{"formula": "orthorhombic Y2TiO5", "sg": "Pnma", "case": "interstitial Ti", "xc": "r²SCAN with HSE06 band edges", "remark": "further charges may be stable", "0–0 transition energy for hole capture starting from charge state +3 [eV]": 2.62, "d_FC (hole capture, initial charge state +3) [eV]": 1.00, "mean phonon energy ħω for hole capture at q = +3 [meV]": 70, "lower bound on the electron–phonon coupling strength (Huang–Rhys S) for hole capture at defect charge +3": 14.3, "classical hole capture barrier (q = +3) [eV]": 0.66, "photoluminescence peak energy for radiative recombination of a valence-band hole with the defect in charge state +3 [eV]": 1.63}
{"formula": "AlN/GaSb", "xc": "r2SCAN", "remark": "a learned potential made the glass; this method failed its lab check", "dielectric film density [g/cm3]": 2.978, "optical dielectric constant of the insulator": 4.407}
{"formula": "V2PtN", "sg": "P63/mmc", "xc": "r²SCAN+SOC", "MAE density [MJ/m³]": 1.37, "MAE [meV per magnetic atom]": 0.20}
{"formula": "high-BaSi₂O₅", "case": "T = 300 K", "xc": "r2SCAN", "lattice thermal conductivity along [001] [W m⁻¹ K⁻¹]": 0.83}
{"formula": "Rb5RuO4", "sg": "P4/nmm", "xc": "r²SCAN+rVV10", "magnitude of the O quadrupole coupling constant [MHz]": 1.17, "position of the highest-frequency peak in the oxygen NQR spectrum [MHz]": 0.317}
{"formula": "La3AlO6", "sg": "Cmc21", "case": "Pr on La's site, site 4a at 0 0.11 0, in the growth that favours it most", "xc": "r²SCAN with HSE06 band edges", "defect formation energy of the 0 charge state for E_F at the valence band edge [eV]": 0.00}
{"formula": "VFe₂Pd₅", "sg": "No. 55", "xc": "r²SCAN+SOC", "MAE density [MJ/m³]": 0.14, "MAE [meV per magnetic atom]": 0.033, "anisotropy field [T]": 0.68, "hardness parameter κ": 0.81, "theoretical limit of the magnetic energy product (BH)_max [kJ/m³]": 53}
{"formula": "In₆S₇", "sg": "No. 11", "case": "vacant indium site, at (0.47, 0.25, 0.78) on a 2e lattice site", "xc": "HSE06", "trap level E_t − E_v (3+/1+) [eV]": 0.12, "trap depth E_c − E_t (3+/1+) [eV]": 0.69, "trap level E_t − E_v (1+/1-) [eV]": 0.13, "trap depth E_c − E_t (1+/1-) [eV]": 0.67}
{"formula": "MnOF₂", "sg": "No. 2", "xc": "r²SCAN+U+rVV10", "Mn 3d PDOS per atom integrated over occupied states": 5.1, "centre of gravity of the occupied Mn 3d states with respect to the top of the valence band [eV]": -1.80, "O 2p PDOS per atom integrated over occupied states": 3.7, "centre of gravity of the occupied O 2p states with respect to the top of the valence band [eV]": -5.45, "F 2p PDOS per atom integrated over occupied states": 5.7, "centre of gravity of the occupied F 2p states with respect to the top of the valence band [eV]": -4.26}
{"formula": "C₁₆H₆N₄O₄", "sg": "No. 4", "xc": "r²SCAN+rVV10 shifted to the HSE06 gap", "α_direct at λ = 589 nm [per μm]": 4.7}
{"formula": "Pd₅Cu₂Au", "sg": "No. 71", "xc": "r2SCAN", "principal EFG component V_zz at the Au site [×10²¹ V/m²]": -7.98, "electric field gradient asymmetry η at the gold nucleus": 0.73}
{"formula": "Sr₂BN₂F", "sg": "No. 62", "case": "electron transport", "xc": "r²SCAN+SOC", "peak thermoelectric power factor per relaxation time at 300 K [×10¹⁰ W/(m K² s)]": 5.6, "peak thermoelectric power factor per relaxation time at 600 K [×10¹⁰ W/(m K² s)]": 17, "peak thermoelectric power factor per relaxation time at 900 K [×10¹⁰ W/(m K² s)]": 30}
{"formula": "ZrTi₂Cu", "sg": "No. 71", "xc": "r2SCAN", "density of states at the Fermi energy [per eV per atom]": 0.92}
{"formula": "CoAuGe2", "sg": "R-3m", "xc": "r2SCAN", "principal EFG component V_zz at the Au site [×10²¹ V/m²]": -27.8, "electric field gradient asymmetry η at the gold nucleus": 0.00}
{"formula": "MgAl2TiO6", "sg": "R3", "case": "Nb on Ti's site, in the growth that favours it most", "xc": "r²SCAN with HSE06 band edges", "remark": "further charges may be stable", "defect formation energy of the +1 charge state for E_F at the valence band edge [eV]": -3.13, "defect formation energy of the 0 charge state for E_F at the valence band edge [eV]": 1.30}
{"formula": "V₅Fe₆Ga", "sg": "No. 71", "xc": "r²SCAN+SOC", "MAE density [MJ/m³]": 0.19, "anisotropy field [T]": 1.0}